First-principles data

Ge3SiC4 [Pm] by optB88-vdW → density of electronic states g(E) within roughly 0.4 eV on either side of the Fermi level 0.234 states/eV per atom
WPd4 [R-3m], Ag substituting for Pd (next to 12 Pd), 1 in 28 by r2SCAN meta-GGA → density of electronic states g(E) within roughly 0.4 eV on either side of the Fermi level 0.997 states/eV per atom
Mn4Co5Ni [P4/mmm] by r2SCAN meta-GGA → density of electronic states g(E) within roughly 0.4 eV on either side of the Fermi level 0.824 states/eV per atom, spin polarization near EF 13.82 %, maximum local spin moment 3.278 Bohr magnetons
molybdenum mononitride [P6_3/mmc, #194] by DFT (PBEsol) → density of electronic states g(E) within roughly 0.4 eV on either side of the Fermi level 0.411 states/eV per atom
Ti2PtSi2 [P4/mbm], neutral B interstitial, 30-atom cell by HSE06 hybrid DFT → density of electronic states g(E) within roughly 0.4 eV on either side of the Fermi level 0.350 states/eV per atom
HfZrAsP [P63mc], Sb substituting for P, 1 in 8 by HSE06 hybrid DFT → density of electronic states g(E) within roughly 0.4 eV on either side of the Fermi level 0.232 states/eV per atom
Ba4Au3Zn [Pmm2, #25], Ga_Zn, 1 out of 4 by r2SCAN meta-GGA → density of electronic states g(E) within roughly 0.4 eV on either side of the Fermi level 0.734 states/eV per atom
Si2GeSn [Pmm2, #25] by optPBE-vdW → density of electronic states g(E) within roughly 0.4 eV on either side of the Fermi level 0.100 states/eV per atom
Ti10CuSb5 [C2, #5] by vdW-DF-cx → density of electronic states g(E) within roughly 0.4 eV on either side of the Fermi level 0.965 states/eV per atom
Heusler MnCu2In by r2SCAN meta-GGA → density of electronic states g(E) within roughly 0.4 eV on either side of the Fermi level 0.327 states/eV per atom, spin polarization near EF -18.36 %, maximum local spin moment 4.059 Bohr magnetons
Ru3Cu8 [C2/m, #12], Ag_Ru (next to 11 Cu and 1 Ru), 1 out of 9 by DFT-LDA → density of electronic states g(E) within roughly 0.4 eV on either side of the Fermi level 0.961 states/eV per atom
Ta4Nb3V [P4/mmm, #123], Mo_Nb (14-fold site), 1 out of 12 by HSE03 → density of electronic states g(E) within roughly 0.4 eV on either side of the Fermi level 1.211 states/eV per atom